bare (001) surface of monoclinic HfO$_{2}$, surface Hf atom (bonded to 6 O; 0.8 Å below the adsorbate-free surface's top heavy atom) beside intact adsorbed CO, adsorbate coverage of 0.95 per nm²
functional: r2SCAN+rVV10
remark: the surface is metastable, as it has a lower form; a bond of the surface opens
shortest Hf–O bond length: 2.02 angstrom
largest bonded Hf–O distance: 2.29 angstrom